LaPd$_5$Ga$_7$ (Imm2, #44) | r2SCAN | mean Bader basin volume (La) 20.9 Å³ | mean Bader basin volume (Pd) 18.1 Å³ | mean Bader basin volume (Ga) 15.2 Å³